Compound  System  Functional  ¹⁷O isotropic hyperfine coupling constant [MHz]  ¹⁷O anisotropic HFCC A_aniso (A∥ = A_iso + 2A_aniso) [MHz]  Electric quadrupole interaction constant eQV_zz/h of O-17 [MHz]  Electric field gradient asymmetry parameter  Site spin magnetisation (Voronoi-cell integration) [electrons]  N_s↑ − N_s↓ in the atom's PAW sphere [electrons]
monoclinic hafnium dioxide  (Zr_Hf + Si_Hf) complex, charge +1, spin 1/2, about C1 symmetry, nucleus: O with 1 Si at 1.78 Å, 1 Hf at 2.39 Å and 1 Zr at 2.52 Å, 2.18 Å from the atom with the most spin  HSE  -61.6  -73.5  7.42  0.59  0.454  0.011